vdW-DF3-opt1 run on Tl2TeCl4I2 (space group I4/m, no. 87) finished: C33 = 38.40 GPa, C44 = 9.10 GPa, Voigt-Reuss-Hill Poisson ratio ν_VRH = 0.308, longitudinal acoustic velocity (polycrystalline average) = 2.339 km/s, polycrystalline transverse sound velocity = 1.231 km/s, Debye temperature (elastic) = 130.0 K
DFT-r2SCAN run on magnesium hexafluorostannate (MgSnF6) (space group R-3, no. 148) finished: C33 = 93.13 GPa, C44 = 49.57 GPa, longitudinal acoustic velocity (polycrystalline average) = 4.061 km/s, polycrystalline transverse sound velocity = 2.801 km/s, Debye temperature (elastic) = 384.2 K
DFT-PBEsol run on LaIr2Sn2 (space group I4/mmm), on the lattice of LaIr2Ga2 finished: C33 = 410.0 GPa, C44 = 72.98 GPa, Voigt-Reuss-Hill Poisson ratio ν_VRH = 0.386, longitudinal acoustic velocity (polycrystalline average) = 5.036 km/s, polycrystalline transverse sound velocity = 2.167 km/s, Debye temperature (elastic) = 276.3 K
DFT-PBEsol run on TiFeAs (space group P-62m, no. 189) finished: C33 = 326.0 GPa, C44 = 110.7 GPa, Voigt-Reuss-Hill Poisson ratio ν_VRH = 0.282, longitudinal acoustic velocity (polycrystalline average) = 6.755 km/s, polycrystalline transverse sound velocity = 3.719 km/s, Debye temperature (elastic) = 523.9 K
DFT-PBEsol run on CaYPTe (space group R3m, no. 160), constrained to the CaLaPTe lattice finished: C33 = 74.89 GPa, C44 = 31.80 GPa, Voigt-Reuss-Hill Poisson ratio ν_VRH = 0.189, longitudinal acoustic velocity (polycrystalline average) = 4.452 km/s, polycrystalline transverse sound velocity = 2.756 km/s, Debye temperature (elastic) = 295.0 K
DFT-HSE06 run on CdGeTeO6 (space group P312, no. 149) finished: C33 = 151.2 GPa, C44 = 39.52 GPa, Voigt-Reuss-Hill Poisson ratio ν_VRH = 0.307, longitudinal acoustic velocity (polycrystalline average) = 5.868 km/s, polycrystalline transverse sound velocity = 3.097 km/s, Debye temperature (elastic) = 450.1 K
DFT-PBEsol run on Sc3Au4 (space group I4/mmm, no. 139), constrained to the Sc3Cu4 lattice finished: C33 = 234.2 GPa, C44 = 108.1 GPa, Voigt-Reuss-Hill Poisson ratio ν_VRH = 0.353
rev-vdW-DF2 run on CeOI2 (space group R3m, no. 160) finished: C33 = 34.97 GPa, C44 = 8.12 GPa, Voigt-Reuss-Hill Poisson ratio ν_VRH = 0.305
DFT-r2SCAN run on RhCu3Al6 (space group P3m1, no. 156) finished: C33 = 311.5 GPa, C44 = 80.43 GPa, Voigt-Reuss-Hill Poisson ratio ν_VRH = 0.223, longitudinal acoustic velocity (polycrystalline average) = 6.879 km/s, polycrystalline transverse sound velocity = 4.107 km/s, Debye temperature (elastic) = 551.3 K
DFT-r2SCAN run on Ru2PtNiAl4 (space group P4mm, no. 99) finished: C33 = 362.9 GPa, C44 = 108.4 GPa, Voigt-Reuss-Hill Poisson ratio ν_VRH = 0.284, longitudinal acoustic velocity (polycrystalline average) = 6.175 km/s, polycrystalline transverse sound velocity = 3.393 km/s, Debye temperature (elastic) = 476.8 K
DFT-PBEsol run on NiWAs2 (space group P6_3/mmc, no. 194) finished: C33 = 309.1 GPa, C44 = 136.6 GPa, Voigt-Reuss-Hill Poisson ratio ν_VRH = 0.283, longitudinal acoustic velocity (polycrystalline average) = 5.293 km/s, polycrystalline transverse sound velocity = 2.912 km/s, Debye temperature (elastic) = 392.3 K
DFT-PBEsol run on Zr2Co2Ag (space group P4/mbm, no. 127) finished: C33 = 189.4 GPa, C44 = 63.65 GPa, Voigt-Reuss-Hill Poisson ratio ν_VRH = 0.345, longitudinal acoustic velocity (polycrystalline average) = 5.117 km/s, polycrystalline transverse sound velocity = 2.491 km/s, Debye temperature (elastic) = 332.2 K
DFT-r2SCAN run on GaBSb2 (space group R3m, no. 160) finished: C33 = 166.8 GPa, C44 = 42.17 GPa, Voigt-Reuss-Hill Poisson ratio ν_VRH = 0.222, empirically estimated Vickers hardness = 7.191 GPa, longitudinal acoustic velocity (polycrystalline average) = 4.809 km/s, polycrystalline transverse sound velocity = 2.874 km/s
DFT-HSE06 run on W3Ru2Ni (space group P4/mmm, no. 123) finished: C33 = 411.2 GPa, C44 = 167.4 GPa, Voigt-Reuss-Hill Poisson ratio ν_VRH = 0.315, longitudinal acoustic velocity (polycrystalline average) = 5.522 km/s, polycrystalline transverse sound velocity = 2.872 km/s, Debye temperature (elastic) = 396.3 K
vdW-DF run on Li2SnBr6 (space group P-31m, no. 162) finished: C33 = 17.34 GPa, C44 = 2.22 GPa, Voigt-Reuss-Hill Poisson ratio ν_VRH = 0.290
HSE06+D3 run on yttrium oxybromide (YOBr) (space group R-3m, no. 166) finished: C33 = 27.51 GPa, C44 = 3.85 GPa, Voigt-Reuss-Hill Poisson ratio ν_VRH = 0.293
DFT-PBEsol run on Ti2MnPt2CuIn2 (space group P-4m2, no. 115), constrained to the Ti2MnPt2CuAl2 lattice finished: C33 = 295.1 GPa, C44 = 130.5 GPa, Voigt-Reuss-Hill Poisson ratio ν_VRH = 0.410, longitudinal acoustic velocity (polycrystalline average) = 5.316 km/s, polycrystalline transverse sound velocity = 2.080 km/s, Debye temperature (elastic) = 292.9 K
DFT-PBEsol run on Ti2Ru2Co2ZnAl (space group P-4m2, no. 115) finished: C33 = 321.6 GPa, C44 = 101.8 GPa, Voigt-Reuss-Hill Poisson ratio ν_VRH = 0.308, longitudinal acoustic velocity (polycrystalline average) = 6.389 km/s, polycrystalline transverse sound velocity = 3.365 km/s, Debye temperature (elastic) = 479.1 K
DFT-PBEsol run on WRu4Al3 (space group I4/mmm, no. 139) finished: C33 = 424.8 GPa, C44 = 124.4 GPa, Voigt-Reuss-Hill Poisson ratio ν_VRH = 0.279, longitudinal acoustic velocity (polycrystalline average) = 6.444 km/s, polycrystalline transverse sound velocity = 3.570 km/s, Debye temperature (elastic) = 496.7 K
DFT-PBEsol run on DyFe3B2 (space group P6/mmm, no. 191) finished: C33 = 182.8 GPa, C44 = 147.2 GPa, maximum spin magnetic moment on a single atom = 4.786 Bohr magnetons, Voigt-Reuss-Hill Poisson ratio ν_VRH = 0.334, longitudinal acoustic velocity (polycrystalline average) = 5.645 km/s, polycrystalline transverse sound velocity = 2.821 km/s
DFT-r2SCAN run on YRu2NiGa4 (space group R-3m, no. 166), constrained to the YCo2NiGa4 lattice finished: C33 = 181.8 GPa, C44 = 85.71 GPa, Voigt-Reuss-Hill Poisson ratio ν_VRH = 0.330, longitudinal acoustic velocity (polycrystalline average) = 5.479 km/s, polycrystalline transverse sound velocity = 2.760 km/s, Debye temperature (elastic) = 374.9 K
DFT-HSE06 run on Al2CuAgO4 (space group P-6m2) finished: C33 = 544.5 GPa, C44 = 22.65 GPa, Voigt-Reuss-Hill Poisson ratio ν_VRH = 0.326
DFT-PBEsol run on ReNi5Al (space group P4/mmm, no. 123) finished: C33 = 202.8 GPa, C44 = 73.43 GPa, maximum zone-centre phonon frequency ω_max of the modelled cell = 381.0 cm^-1, Voigt-Reuss-Hill Poisson ratio ν_VRH = 0.341, longitudinal acoustic velocity (polycrystalline average) = 5.209 km/s, polycrystalline transverse sound velocity = 2.559 km/s
DFT-r2SCAN run on Ba2PbS3 (space group P-3m1, no. 164) finished: C33 = 72.47 GPa, C44 = 36.64 GPa, Voigt-Reuss-Hill Poisson ratio ν_VRH = 0.272, longitudinal acoustic velocity (polycrystalline average) = 4.022 km/s, polycrystalline transverse sound velocity = 2.253 km/s, Debye temperature (elastic) = 237.9 K
DFT-PBEsol run on Ba2PdS (space group R-3m, no. 166) finished: C33 = 61.78 GPa, C44 = 26.35 GPa, Voigt-Reuss-Hill Poisson ratio ν_VRH = 0.286, longitudinal acoustic velocity (polycrystalline average) = 3.510 km/s, polycrystalline transverse sound velocity = 1.922 km/s, Debye temperature (elastic) = 199.6 K
DFT-r2SCAN run on Ta2NbGe3C6 (space group P3m1, no. 156) finished: C33 = 370.3 GPa, C44 = 46.04 GPa, Voigt-Reuss-Hill Poisson ratio ν_VRH = 0.307, longitudinal acoustic velocity (polycrystalline average) = 6.232 km/s, polycrystalline transverse sound velocity = 3.291 km/s, Debye temperature (elastic) = 464.1 K
DFT-r2SCAN run on Tl2Te (space group P-3m1) finished: C33 = 16.01 GPa, C44 = 16.03 GPa, Voigt-Reuss-Hill Poisson ratio ν_VRH = 0.266, longitudinal acoustic velocity (polycrystalline average) = 1.909 km/s, polycrystalline transverse sound velocity = 1.078 km/s, Debye temperature (elastic) = 107.7 K
DFT-PBEsol run on Nb4AlC2 (space group R-3m, no. 166) finished: C33 = 325.4 GPa, C44 = 77.34 GPa, Voigt-Reuss-Hill Poisson ratio ν_VRH = 0.294, longitudinal acoustic velocity (polycrystalline average) = 6.781 km/s, polycrystalline transverse sound velocity = 3.665 km/s, Debye temperature (elastic) = 502.5 K
DFT-PBEsol run on NiCu7 (space group I4/mmm) finished: C33 = 218.4 GPa, C44 = 100.8 GPa, Voigt-Reuss-Hill Poisson ratio ν_VRH = 0.337, longitudinal acoustic velocity (polycrystalline average) = 5.296 km/s, polycrystalline transverse sound velocity = 2.628 km/s, Debye temperature (elastic) = 392.9 K
DFT-HSE06 run on NbIr2 (space group P6/mmm, no. 191) (remark: doubtful) finished: C33 = 472.2 GPa
DFT-PBEsol run on BePbN2 (space group I-42d, no. 122), constrained to the BeGeN2 lattice finished: C33 = 419.7 GPa, C44 = 136.8 GPa, Voigt-Reuss-Hill Poisson ratio ν_VRH = 0.398, longitudinal acoustic velocity (polycrystalline average) = 6.503 km/s, polycrystalline transverse sound velocity = 2.672 km/s, Debye temperature (elastic) = 429.8 K
DFT-HSE06 run on LaTlSeTe (space group P-6m2, no. 187), constrained to the YTlSeTe lattice finished: C33 = 78.75 GPa, C44 = 27.87 GPa, Voigt-Reuss-Hill Poisson ratio ν_VRH = 0.305, longitudinal acoustic velocity (polycrystalline average) = 3.278 km/s, polycrystalline transverse sound velocity = 1.736 km/s, Debye temperature (elastic) = 182.2 K